DFT results

| crystal | case | method | remark | reaction energy (electronic) [eV] | Gibbs free energy of reaction at 200 °C and 1 bar partial pressure of each gas [eV] | Gibbs free energy of reaction at 300 °C and 1 bar partial pressure of each gas [eV] | Gibbs free energy of reaction at 400 °C and 1 bar partial pressure of each gas [eV] |
|---|---|---|---|---|---|---|---|
| reaction Ru(dmbd)(CO)3(g) + 12 H2O(g) → Ru(s) + 6 CO2(g) + 3 CO(g) + 17 H2(g) | dmbd: 2,3-dimethylbutadiene | r2SCAN+rVV10//rev-vdW-DF2 | this method missed its lab check, putting depositions too far uphill | 10.51 | 0.26 | -1.22 | -2.73 |
| the reaction 4/15 Ti5Si3(s) + TiF4(g) → 1/5 Ti5Si4(s) + 4/3 TiF3(s) | - | r2SCAN+rVV10//rev-vdW-DF2 | this method missed its lab check, putting depositions too far uphill | -2.13 | -1.18 | -0.99 | -0.80 |
| the reaction W(C6H6)2(g) + 15 O3(g) → W(s) + C6H6(g) + 6 CO2(g) + 15 O2(g) + 3 H2O(g) | - | rev-vdW-DF2 | this method missed its lab check, putting depositions too far uphill | -53.02 | -59.03 | -60.35 | -61.63 |
| net deposition reaction HfBr₄ (g) + 4⁄3 Si₃H₈ (g) -> HfSi₂ (s) + 2 SiBr₂ (g) + 16⁄3 H₂ (g) | - | r2SCAN+rVV10//rev-vdW-DF2 | this method missed its lab check, putting depositions too far uphill | 3.60 | 0.69 | 0.15 | -0.40 |
| reaction ZrCl4(g) + 2 SiCl4(g) + 6 H2(g) → ZrSi2(s) + 12 HCl(g) | - | r2SCAN+rVV10//rev-vdW-DF2 | this method missed its lab check, putting depositions too far uphill | 10.04 | 7.83 | 7.36 | 6.90 |
| reaction Pt(MeCp)(CH3)3(g) + 9 H2O(g) → Pt(s) + 9 CO(g) + 17 H2(g) | - | optB88-vdW//rev-vdW-DF2 | this method missed its lab check, putting depositions too far uphill | 13.94 | 0.74 | -1.28 | -3.33 |
| the reaction Ti(C6H6)2(g) + (CH3)3CNH2(g) → TiN(s) + 2 C6H6(g) + CH3C(CH2)CH3(g) + 3/2 H2(g) | - | rev-vdW-DF2 | this method missed its lab check, putting depositions too far uphill | -2.17 | -4.10 | -4.42 | -4.75 |
| reaction 1/2 [Cu(Me-amd)]2(g) + Zn(C2H5)2(g) → Cu(s) + Zn(Me-amd)(C2H5)(g) + 1/2 C2H4(g) + 1/2 C2H6(g) | Me-amd: N,N'-dimethylacetamidinate | rev-vdW-DF2 | this method missed its lab check, putting depositions too far uphill | -0.80 | -1.28 | -1.38 | -1.48 |